Calculated properties

Task: estimate the r2SCAN+rVV10 result for a surface Zr atom (bonded to 6 O, and to Cl of the adsorbate; 1.4 Å below the adsorbate-free surface's top heavy atom) beside intact adsorbed Cl2 on bare monoclinic ZrO2(-111) (coverage 0.75 per nm²) (remark: at best metastable, as a reacted form is lower).
Answer: shortest bond length Zr-O 2.05 Å, longest bond length Zr-O 2.20 Å and bond length Zr-Cl (to the adsorbate) 2.68 Å